Simulation summary

## V12Fe5B2 in P4/mbm, tetragonal
r2SCAN results
cell volume per atom: 12.0 Å3/atom

## Zn10Be3Te13 in R3
r²SCAN+rVV10 results
formation energy: -0.51 eV per atom

## Fe2CuGe in P4/mmm
r2SCAN results
cell volume per atom: 12.3 Å3/atom

## Ta2FeAl3 in P63/mmc, hexagonal
r2SCAN results
formation energy: -0.37 eV per atom

## CoBi3 in P-3, trigonal
r²SCAN+rVV10 results
cell volume per atom: 29.2 Å3/atom

## CuAuTa2Se5 in Pm
r²SCAN+rVV10 results
theoretical density: 8.69 g/cc
energy above the convex hull of competing phases: 51 meV/atom
E_coh per atom: 4.89 eV per atom
density of states at the Fermi level: 0.21 per eV per atom

## La2CuAlO6 in P21/c, (211) surface
r²SCAN+U results
surface formation energy: 1.30 J/m^2

## Ba2BiCoO5 in Pna21, orthorhombic
r²SCAN+U results
cell volume per atom: 17.2 Å3/atom

## Fe6WO12(0001) in R-3, rhombohedral
r2SCAN results
surface formation energy: 0.60 J/m^2

## FeCoP in F-43m
r2SCAN results
theoretical density: 6.96 g/cc
energy above the convex hull of competing phases: 169 meV/atom
E_coh per atom: 4.52 eV per atom
density of states at the Fermi level: 0.74 per eV per atom

## zircon-type ScVO4 in I41/amd, tetragonal
r2SCAN results
theoretical density: 3.78 g/cc
E_coh per atom: 6.48 eV per atom
experiment: density = 3600 kg/m³

## Cu2AgP2 in P21/c, monoclinic
r²SCAN+rVV10 results
theoretical density: 6.56 g/cc
energy above the convex hull of competing phases: 91 meV/atom
E_coh per atom: 3.73 eV per atom
density of states at the Fermi level: 0.25 per eV per atom

## Ti4CoPd11 in Amm2, orthorhombic, double counting: fixed, bands: pbesol, kelvin: 600
PBEsol+DMFT at 600 K with a fixed double counting results
magnetic-ion contribution to the states at the poorer edge of the DMFT gap (0 if there is no gap or a wide band sets it): 0.00 %

## Ni(NH2SO3)2·4H2O in P-1, triclinic
r²SCAN+rVV10 results
remark: the magnetic order is undecided
maximum local moment m_max: 1.68 μ_B
magnetic polarization J: 0.10 T

## TlAgCd2Te3 in P63/mmc, (10-13) surface
r²SCAN+rVV10 results
surface formation energy: 0.35 J/m^2

## WFe4SiB2 in I4/mcm, tetragonal
r2SCAN results
theoretical density: 8.84 g/cc
energy above the convex hull of competing phases: 165 meV/atom
E_coh per atom: 5.60 eV per atom
density of states at the Fermi level: 0.27 per eV per atom

## CaNi3Se4 in Cmcm
r2SCAN results
maximum local moment m_max: 1.22 μ_B
magnetic polarization J: 0.00 T

## AuSiNS in P4/nnc, tetragonal
r²SCAN+rVV10 results
theoretical density: 6.63 g/cc
energy above the convex hull of competing phases: 146 meV/atom
E_coh per atom: 4.73 eV per atom

## BiSc3Te6 in Pm, monoclinic
r²SCAN+rVV10 results
theoretical bandgap energy: 0.82 eV

## CaBi(PO4)Cl2 in P-1
r²SCAN+rVV10 results
V_avg (vs. Li, lower cutoff 1.5 V): 2.65 V
Li storage capacity down to 1.5 V: 194 mAh/g
relative volume change upon reaction with lithium down to 1.5 V: 11 %
fraction of the capacity that full reduction of Bi could account for: 100 %

## chalcopyrite ZnGeSb2 in I-42d, (110) surface
r²SCAN+rVV10 results
surface formation energy: 0.71 J/m^2

## TiRu2O7 in Pnma
r²SCAN+rVV10 results
theoretical density: 5.72 g/cc
energy above the convex hull of competing phases: 20 meV/atom
E_coh per atom: 5.57 eV per atom

## Sr4Sb2O9 in P21/c, monoclinic
HSE06 results
theoretical smallest direct band-gap energy Eg,dir: 3.31 eV

## IrP2O5 in P1, triclinic
r²SCAN+rVV10 results
net magnetic moment μ: 0.00 μ_B/atom